At the transition-state theory on HSE06-D3(BJ)//r2SCAN+rVV10 level, tricarbonyl(trimethylenemethane)ruthenium adsorbed on a full inhibitor layer of butanethiol (bound by BuSH + NH2* → C4H9S* + NH3; 3.4 per nm²) on Si(100)-(2×1), with one NH2 and one H on each dimer, and every NH2 on the same side of the row (1.18 nm² cell, gas at 10 Pa) (remark: not checked against measurements; with estimated vibrations) shows a log10 of the fractional coverage of physisorbed or chemisorbed intact molecules in equilibrium with the gas at 250 °C, not counting reactions of -9.9. At the HSE06-D3(BJ)//r2SCAN+rVV10 level, the reaction MoO2Br* + H2 → MoHOBr(OH)* on Cu$_{2}$O(100) with 5.6 bridging OH per nm² (a model of copper's native oxide), carrying the product of O-H* + MoO$_{2}$Br$_{2}$ → O-MoO$_{2}$Br* + HBr (1.43 nm² supercell) (remark: not checked against measurements; a lower path may exist; its electronic state is in doubt; the path was followed in a higher electronic state) shows a transition-state energy relative to the adsorbed state of 1.53 eV and a TS energy relative to separated reactants of 1.46 eV. According to ωB97M-V//r2SCAN+rVV10, the reaction Hf(NMe2)4 → HfC8H24N4(H)* (in which the surface's O-H bond parts, with what it took from the surface in brackets; Hf(NMe2)4 = tetrakis(dimethylamido)hafnium) at a full inhibitor layer of FC6H4NH2 (bound by FC6H4NH2 + OH* → C6H5NF* + H2O; 3.3 per nm²), less one molecule per cell, on amorphous HfO2 with 6.7 OH per nm² (1.19 nm² cell) (remark: not checked against measurements; from a constrained structure, not a true saddle; one patch of a glass that a learned potential made) has a TS energy relative to separated reactants of -1.34 eV. According to rev-vdW-DF2//r2SCAN+rVV10, the reaction Ru(C6H6)(chd·H)* + H2 → RuH(C6H6)(chd·H)* + H* (with that H on an atom that held the fragment) on amorphous TiO$_{2}$ with adsorbed O-Ru(C$_{6}$H$_{6}$)(chd·H)* (OH density 4.1 per nm²) from the addition of Ru(C$_{6}$H$_{6}$)(chd) to O-H* with no gas-phase byproduct (1.46 nm² supercell) (remark: not checked against measurements; a lower path may exist; one patch of a glass that a learned potential made) has a transition-state energy relative to the adsorbed state of 1.19 eV and a TS energy relative to separated reactants of 1.09 eV. At the transition-state theory on optB88-vdW//r2SCAN+rVV10 level, the reaction ZnEt2 → ZnEt* + Et* (ZnEt2 = diethylzinc) at a full inhibitor layer of aniline (bound by aniline → C6H6N* + ½ H2; 4.5 per nm²), less one molecule per cell, on pristine TiN(100) (at a gas pressure of 10 Pa, in a 1.78 nm² simulation cell) (remark: not checked against measurements; its electronic state is in doubt; the product can fall back, so it assumes a further step that takes 1 s; with estimated vibrations) shows a log10 of the site-normalized net reaction rate in s⁻¹ at 150 °C, with competing channels neglected of -5.1, a log10 of the site-normalized net reaction rate in s⁻¹ at 250 °C, with competing channels neglected of -6.7 and a log10 of the site-normalized net reaction rate in s⁻¹ at 350 °C, with competing channels neglected of -7.8. According to transition-state theory on r2SCAN+rVV10 (no better than guessing on published processes), the initial uptake of dimethylbis(methylcyclopentadienyl)hafnium with no inhibitor on amorphous MoO3 with 4.1 OH per nm² (a model of molybdenum's native oxide) versus amorphous SiO2 with 4.1 OH per nm² (precursor at 10 Pa) (remark: this method missed its lab check on sticking probabilities; first steps on ideal surfaces, not a film's selectivity; one patch of a glass that a learned potential made; the slab has a lower form; this approach missed its lab check on selectivity; uptake on oxidised Mo is rough) has a log10(rate on oxidised Mo / rate on SiO$_{2}$) at 150 °C of 0.3, a log10(rate on oxidised Mo / rate on SiO$_{2}$) at 250 °C of 0.5 and a log10(rate on oxidised Mo / rate on SiO$_{2}$) at 350 °C of 0.5. At the optB88-vdW//r2SCAN+rVV10 level, (1,3-cyclohexadiene)(p-cymene)ruthenium adsorbed on bare Co(0001) slab (1.47 nm² supercell) (remark: not checked against measurements; a lower, reacted state exists) shows a molecular adsorption energy, E(surface + molecule) − E(surface) − E(molecule) of -1.21 eV. According to r2SCAN+rVV10, the reaction C8H17S* + H2O → OctSH + OH* at a full inhibitor layer of 1-octanethiol (bound by OctSH → C8H17S* + ½ H2; 6.1 per nm²) on bare W(110) slab (1.48 nm² supercell) has a net Bader charge of the reacting S atom at the TS of -0.46 e, a net Bader charge of the reacting O atom at the TS of -1.22 e and a net Bader charge of the reacting H atom at the TS of 0.38 e. At the RPBE//r2SCAN+rVV10 level, the reaction Ni(dmap)2 → C10H23N2NiO2* + H* (by C-H scission; Ni(dmap)2 = bis(1-dimethylamino-2-propoxo)nickel) on bare Ru(0001) slab (1.57 nm² supercell) (remark: not checked against measurements) shows an adsorbed-product state energy with respect to the isolated reactants (with annealing of the surface) of -0.40 eV. At the transition-state theory on optB88-vdW//r2SCAN+rVV10 level, the reaction MoO2(acac)2 → MoO2(acac)* + acac* (MoO2(acac)2 = bis(acetylacetonato)dioxomolybdenum) on bare Pt(111) (1.67 nm² cell, gas at 10 Pa) (remark: r2SCAN+rVV10 missed its lab check on sticking probabilities; a lower path may exist; a structure isn't fully relaxed; the saddle covers only part of the step; with estimated vibrations) shows a log10(k/s⁻¹) from the adsorbed state at 250 °C of 2.1. At the RPBE//r2SCAN+rVV10 level, tris(acetylacetonato)rhodium adsorbed on bare Cu(111) (1.48 nm² cell) (remark: not checked against measurements; a lower, reacted state exists) shows a molecular adsorption energy, E(surface + molecule) − E(surface) − E(molecule) of 1.70 eV. At the HSE06-D3(BJ)//r2SCAN+rVV10 level, the reaction O-H* + MoCl5 → O-MoCl4* + HCl at a full inhibitor layer of octylphosphonic acid (bound by OctPO3H2 + OH* → PC8H18O3* + H2O; 4.1 per nm²), less one molecule per cell, on amorphous SiO2 with 4.1 OH per nm² (1.45 nm² cell) (remark: not checked against measurements; an unconfirmed saddle; one patch of a glass that a learned potential made; the reference layer relaxed to a lower form; the slab has a lower form) shows a TS energy relative to separated reactants of 0.47 eV, a transition-state energy relative to the adsorbed state of 1.34 eV and a transition-state energy difference between the inhibited and uninhibited surfaces (inhibited − uninhibited, each at its best site) of 0.98 eV. At the transition-state theory on HSE06-D3(BJ)//r2SCAN+rVV10 level, the reaction MoCl5 → MoCl4(Cl)* + Cl* (in which the surface's Si-Cl bond parts, with what it took from the surface in brackets) on β-Si$_{3}$N$_{4}$(0001) surface with 6.0 Cl atoms and 6.0 NH groups per nm² (at a gas pressure of 10 Pa, in a 1.50 nm² simulation cell) (remark: r2SCAN+rVV10 missed its lab check on sticking probabilities) shows a log10 of the site-normalized net reaction rate in s⁻¹ at 150 °C, with competing channels neglected of -17.6, a log10 of the site-normalized net reaction rate in s⁻¹ at 250 °C, with competing channels neglected of -14.5, a log10 of the site-normalized net reaction rate in s⁻¹ at 350 °C, with competing channels neglected of -12.3 and a log10 of the site-normalized net reaction rate in s⁻¹ at 450 °C, with competing channels neglected of -10.7. According to transition-state theory on rev-vdW-DF2//r2SCAN+rVV10, the reaction O-H* + Ru(EtCp)(dmpd) → O-Ru(EtCp)* + Hdmpd (Ru(EtCp)(dmpd) = (2,4-dimethylpentadienyl)(ethylcyclopentadienyl)ruthenium) on hydroxylated m-ZrO$_{2}$(-111) with 4.5 × 10¹⁴ bridging OH/cm² (at a gas pressure of 10 Pa, in a 1.33 nm² simulation cell) (remark: this method missed its lab check on sticking probabilities) has a log10 of the site-normalized net reaction rate in s⁻¹ at 150 °C, with competing channels neglected of -7.3, a log10 of the site-normalized net reaction rate in s⁻¹ at 250 °C, with competing channels neglected of -5.9, a log10 of the site-normalized net reaction rate in s⁻¹ at 350 °C, with competing channels neglected of -5.0 and a log10 of the site-normalized net reaction rate in s⁻¹ at 450 °C, with competing channels neglected of -4.3. According to optB88-vdW//r2SCAN+rVV10, (cyclopentadienyl)indium adsorbed on a full inhibitor layer of butanethiol (bound by BuSH → C4H9S* + ½ H2; 5.9 per nm²) on bare Mo(110) (1.54 nm² cell) (remark: not checked against measurements) has a molecular adsorption energy, E(surface + molecule) − E(surface) − E(molecule) of -0.37 eV. At the rev-vdW-DF2//r2SCAN+rVV10 level, the reaction O-H* + Hf(NMe2)4 → O-Hf(NMe2)3* + HNMe2 (Hf(NMe2)4 = tetrakis(dimethylamido)hafnium) at a full inhibitor layer of (dimethylamino)trimethylsilane (bound by SiMe3(NMe2) + H* → SiC3H9* + C2H7N; 2.3 per nm²) on rutile SnO$_{2}$(110), hydroxylated (terminal OH: 4.7 nm⁻², bridging OH: 4.7 nm⁻²) (1.29 nm² supercell) (remark: not checked against measurements; from a constrained structure, not a true saddle; may be too low, as electrons probably enter the slab's coarsely sampled conduction band; sensitive to the slab's thickness) shows a TS energy relative to separated reactants of 2.01 eV and a transition-state energy relative to the adsorbed state of 2.57 eV.